| crystal | case | theory | remark | ground-state partial charge on Hf from Bader analysis [e] | Bader charge on core-ionised Hf, counting the hole's positive charge [e] |
|---|---|---|---|---|---|
| fluorinated m-HfO₂(1̄11) at a coverage of 18.3 F atoms nm⁻² | surface Hf atom (bonded to 4 F and 4 O; 2.3 Å below the adsorbate-free surface's top heavy atom) beside intact adsorbed H2O2, adsorbate coverage of 0.76 per nm² | r²SCAN on r²SCAN+rVV10 geometries | the surface is metastable, as it has a lower form; a bond of the surface opens | 2.74 | 2.93 |